[r2SCAN meta-GGA] Ba2Sr6PdPt [Fm-3m]: shear modulus = 11.3 GPa, Young's modulus = 28.4 GPa, Poisson ratio = 0.26, density = 3.97 g/cm³, hydrostatic bulk modulus = 20.1 GPa, universal anisotropy index = 0.06
[HSE06 hybrid DFT] cadmium hydrazinium sulfate (Cd(N₂H₅)₂(SO₄)₂) [P1̄]: calculated band gap = 6.40 eV
[r2SCAN meta-GGA] Pd₆Au₅Ga [Immm]: states at the Fermi level per eV per atom of its element (Pd 4d) = 0.22, states at the Fermi level per eV per atom of its element (Au 5d) = 0.099, states at the Fermi level per eV per atom of its element (Ga 4s) = 0.075, states at the Fermi level per eV per atom of its element (Ga 4p) = 0.25
[r²SCAN+rVV10] C₆H₁₈Cl₂N₂O₄ [P1]: formation energy = -0.58 eV per atom
[r2SCAN meta-GGA] SrHfO3 [R-3c]: electron density of states mass = 0.74 m_e, effective density of conduction states at 300 K = 1.6e+19 per cm³, distance to the next conduction band = 0.08 eV, hole mass = 2.8 m_e, hole density of states mass = 7.1 m_e, effective density of valence states at 300 K = 4.8e+20 per cm³
[r2SCAN meta-GGA] K₂Pd(SCN)₄ [P2₁/c]: electron mass (at 9° from [10−1]) = 10 m_e, electron mass (at 29° from the normal to the bc plane) = 22 m_e, electron mass (along b) = 26 m_e
[r²SCAN+U] CoPO4 [Pnma]: electron density of states mass = 11 m_e, effective density of conduction states at 300 K = 9.3e+20 per cm³, distance to the next conduction band of its spin = 0.00 eV, hole mass = 6.0 m_e, hole density of states mass = 9.3 m_e, effective density of valence states at 300 K = 7.1e+20 per cm³
[r2SCAN meta-GGA] FePd4In [C2/m]: states at the Fermi level = 0.53 per eV per atom
[r²SCAN+rVV10] Ra₂Cu₂PuSe₅ [C2/m]: formation energy = -1.52 eV per atom
[r²SCAN+rVV10] C₄H₆N₁₄Ni [P1̄]: electron density of states mass = 11 m_e, effective density of conduction states at 300 K = 9.6e+20 per cm³, distance to the next conduction band of its spin = 0.02 eV, distance to the conduction bottom of the other spin = 0.76 eV, hole mass = 5.0 m_e, hole density of states mass = 5.4 m_e
[HSE06 hybrid DFT] maricite sodium iron phosphate: calculated least direct gap = 3.95 eV
[r2SCAN meta-GGA] Zr₆CCl₁₄ [Cmce]: field gradient Vzz (C) = -0.50 ×10²¹ V/m², field gradient's asymmetry (C) = 0.12
[r2SCAN meta-GGA] Cr5CoIr6 [Immm]: magnetic moment = 0.00 μB per atom
[r²SCAN+rVV10] BaPtCl₄ [I4̄m2]: electron mass (in the ab plane) = 0.68 m_e, electron mass (along c) = 12 m_e
[r²SCAN+rVV10] Rb₂Bi₂PaS₆ [C2/m]: magnetisation = 0.035 T
[r2SCAN meta-GGA] Ba₃Al₂Si₃ [Cmcm]: colour CIELAB (L*) = 74, colour CIELAB (a*) = 1, colour CIELAB (b*) = -2, colour CIELAB (C*) = 2